DFT results

With r2SCAN meta-GGA, we obtain for Ti2WNbO8 (#6) a density of states within about 0.4 eV of the Fermi energy of 0.403 states/eV per atom.
Calculations on substitutional magnesium on the scandium site in C15 Ir2Sc (1 of 8 replaced) with DFT (PBE) yield a density of states within about 0.4 eV of the Fermi energy of 0.790 states/eV per atom.